1. GdPdSb (space group P6<sub>3</sub>mc): DFT (r2SCAN) density 9.32 g/cm3, decomposition energy ΔE<sub>d</sub> (compound minus competing phases) 43 meV/atom, cohesive energy E<sub>c</sub> 4.71 eV/atom, DOS(E<sub>F</sub>) 0.10 per eV per atom
2. Os2BeSi (space group Fm-3m): DFT (r2SCAN) density 14.74 g/cm3, decomposition energy ΔE<sub>d</sub> (compound minus competing phases) 86 meV/atom, cohesive energy E<sub>c</sub> 6.48 eV/atom, DOS(E<sub>F</sub>) 0.50 per eV per atom
3. Ba<sub>2</sub>CaBiO<sub>6</sub> (space group R-3): DFT (r2SCAN) density 6.36 g/cm3, cohesive energy E<sub>c</sub> 4.80 eV/atom, DOS(E<sub>F</sub>) 0.595 per eV per atom
4. γ-Na<sub>2</sub>MoO<sub>4</sub>: DFT (r2SCAN) density 3.27 g/cm3, cohesive energy E<sub>c</sub> 4.94 eV/atom [experimental value: Na2MoO4 (cubic, H1_1 type, Fd-3m): density = 3.6 g/cm³]
5. MnP-type PdGe: DFT (r2SCAN) density 9.21 g/cm3, decomposition energy ΔE<sub>d</sub> (compound minus competing phases) -27 meV/atom, cohesive energy E<sub>c</sub> 4.41 eV/atom, DOS(E<sub>F</sub>) 0.26 per eV per atom
6. TaAsS2 (space group R-3m): r2SCAN+rVV10 density 6.39 g/cm3, decomposition energy ΔE<sub>d</sub> (compound minus competing phases) 22 meV/atom, cohesive energy E<sub>c</sub> 5.27 eV/atom, DOS(E<sub>F</sub>) 0.53 per eV per atom
7. OsRh<sub>2</sub>Ir<sub>2</sub> (space group P6<sub>3</sub>/mmc): DFT (r2SCAN) density 18.51 g/cm3, decomposition energy ΔE<sub>d</sub> (compound minus competing phases) 18 meV/atom, cohesive energy E<sub>c</sub> 6.65 eV/atom, DOS(E<sub>F</sub>) 0.94 per eV per atom
8. Ca<sub>4</sub>OF<sub>6</sub> (space group P4<sub>2</sub>/nmc): DFT (r2SCAN) density 3.05 g/cm3, decomposition energy ΔE<sub>d</sub> (compound minus competing phases) 26 meV/atom, cohesive energy E<sub>c</sub> 5.53 eV/atom